DFT results

According to HSE06 hybrid DFT, the (100) surface plane of Al2 Pd2 Zn3 (#12) (8.7 Å slab) has a computed bandgap energy of 0.00 eV.
According to optPBE-vdW, Ag2 Ge1 Hg1 Se4 (#121) has a computed bandgap energy of 0.00 eV.
According to HSE06 hybrid DFT, O6 Sn1 Sr2 Ti1 (#225) has a computed bandgap energy of 4.88 eV.
According to HSE06 hybrid DFT, B8 AlP has a computed bandgap energy of 0.00 eV. Measurements on AlP (F-43m) find a band gap of 2.45 eV (300 K, indirect).
According to HSE06 hybrid DFT, a two-dimensional structure of Sn2 Te3 (#166) (2 monolayers) has a computed bandgap energy of 0.00 eV.
According to HSE06 hybrid DFT, the (101) surface plane of Ge2 Mo3 Si4 (#139) (9.6 Å slab) has a computed bandgap energy of 0.00 eV.
At the HSE06 hybrid DFT level, the (10$\bar{1}$0) surface plane of Ge2 Ir2 La1 Mg1 (#164) (11.2 Å slab) shows a computed bandgap energy of 0.00 eV.
At the HSE06 hybrid DFT level, the (10-10) surface of MgLaCu2Ga2 (P-3m1) (11.0 Å film) shows a computed bandgap energy of 0.00 eV.